DFT results

Within r2SCAN, Sr2CuAl [R3m] is found to have a volume of 35 Å³ per atom.
Within LDA, zinc-blende SiGe [F-43m] is found to have a theoretical smallest direct gap of 1.629 eV.
Li2AgAsS4 [I-42m] was studied in DD-RSH-CAM, where its theoretical smallest direct gap equals 3.593 eV.
In4Al2PAs5 [P3m1, no. 156] was studied in mBEEF, where its theoretical band gap equals 0.8 eV.
Within LDA, NaAgCdGeSe4 [I-4] is found to have a mean electron mass of 0.10 electron masses.
MgYAuGa [F-43m] was studied in PET-OMat-S (machine-learned potential), where its volume equals 21 Å³ per atom.
Within PET-OMat-S (machine-learned potential), ZrPtCoZn [I-4m2, no. 119] is found to have an energy of formation of -0.6 eV per atom.
Ca2YS3 [P-3m1, no. 164] (-3% uniaxial strain along [0001]) was studied in r2SCAN, where its lowest optical phonon at the zone centre (negative if imaginary) equals 125.2 cm⁻¹.
K2NaZnF6 [I4/m, no. 87] was studied in HSE06 (remark: without LO-TO splitting), where its top optical phonon equals 487 cm⁻¹.
Within LDA, rock-salt MgSe [Fm-3m] (-4.5% uniaxial strain along [111]) is found to have a volume of 19 Å³ per atom.
Within SCAN, Nb4InZnC2 [P-6m2] is found to have a volume of 15 Å³ per atom.
Mg5OSe4 [I-4m2] was studied in MACE-MPA-0+D3(BJ) (machine-learned potential), where its bulk modulus equals 54 GPa.
Within PBEsol, Mg3Zn2Se2Te3 [R3m, no. 160] (+1% biaxial strain in the (10-10) plane) (remark: without LO-TO splitting) is found to have a top optical phonon of 312 cm⁻¹.
Within r2SCAN+SOC, Mg2Pd3Ga [P-3m1, no. 164] (on the lattice of Mg2Pd3Sn) is found to have a density of states within about 0.2 eV of the Fermi level of 0.392 states/eV per atom.
YScCu2O2Se2 [P4mm, no. 99] was studied in r2SCAN, where its energy of formation equals -2.1 eV per atom.
Within MS-B86bl, CrRh [Pmma, no. 51] is found to have an energy of formation of 0.0 eV per atom.
HgCd5S2Te4 [P3m1, no. 156] was studied in PET-MAD-S 1.6 (machine-learned potential), where its energy of formation equals -0.5 eV per atom.
CuZn3Te4 [P-43m, no. 215] (-1% biaxial strain in the (110) plane) was studied in PBEsol, where its volume equals 27 Å³ per atom.
As measured, unstrained Sn (β (white tin), tetragonal, I41/amd) has a resistivity of 11.5 μΩ cm (293 K). white tin (tin) (-1% biaxial strain in the (110) plane) was studied in r2SCAN, where its resistivity at 300 K equals 10 μΩ cm.
Pb3SnS4 [Amm2] was studied in LDA, where its volume equals 24 Å³ per atom.
Within RPA@r2SCAN, SrHN [I4mm, no. 107] is found to have an energy of formation of -0.7 eV per atom.
Ti6MoWGe4 [C2/m, no. 12] was studied in HSE06, where its volume equals 15 Å³ per atom.
As measured, CaTa2O6 (phase not stated) has a static permittivity of 21.2 (ceramic, sintered at 1600 C). Within r2SCAN+D3(BJ)-ATM, CaTa2O6 [C2/m] is found to have a static permittivity of 13.
Within HISS, MgRuAl [Pmmm, no. 47] is found to have a volume of 18 Å³ per atom.
Within vdW-DF2, AuH4WNS4 [I-4, no. 82] is found to have a lowest optical phonon at the zone centre (negative if imaginary) of -197.1 cm⁻¹.
Ba2MgCaSe4 [P2/m, no. 10] was studied in r2SCAN+D3(BJ), where its theoretical band gap equals 2.1 eV.
Within HSE06, Lu6Al2O [Fm-3m, no. 225] is found to have an energy of formation of -0.8 eV per atom.
Within MACE-MPA-0 (machine-learned potential), Mo2RuNi [Cmmm, no. 65] (remark: without LO-TO splitting) is found to have a top optical phonon of 181 cm⁻¹.
TaMoSe2Te2 [P3m1, no. 156] (-1.6% biaxial strain in the (0001) plane) was studied in HSE06, where its theoretical band gap equals 0.0 eV.
Ca4TeO3 [Pm-3m, no. 221] was studied in PBEsol, where its energy of formation equals -2.0 eV per atom.
Measurements on ZnS (β, F-43m) find a band gap of 3.6 eV (0 K). ZnS [P3m1] was studied in r2SCAN, where its theoretical band gap equals 2.7 eV.
TiW5 [P-3m1] was studied in PBEsol+DMFT, where its largest lasting moment of a d shell in the paramagnet equals 0.033 μB, its largest instantaneous moment of a d shell equals 1.583 μB and its mass enhancement of the quasiparticles equals 1.024.